Calculated properties

crystal  space group  system  experiment  functional  remark  calculated VBM–CBM gap [eV]
body-centered cubic Pt  -  -  Pt (phase not stated): band gap 0 eV (a metal, no gap)  revPBE  -  0.00
monoclinic Ga2AlNAs2  Pm  -  -  r²SCAN  -  0.00
LaB3O6  C2/c  -  -  HSE06@PBE  -  7.98
cubic Li2CdGe  Fm-3m  -  -  PBEsol  -  0.00
NbSe2  -  2D form, uniaxial strain of +2% parallel to the shortest primitive vector  -  PBEsol  -  0.00
Sr2TiMnO6  P4/mmm  +4.5% shear strain between [110] and [001]  -  LDA  not the ground state  0.00
ScGaO3  Cm  on the lattice of ScAlO3  -  optB88-vdW  -  3.09
rhombohedral CdMgSTe  R3m  +2% (10-10) biaxial strain  -  HSE06@PBE  -  1.22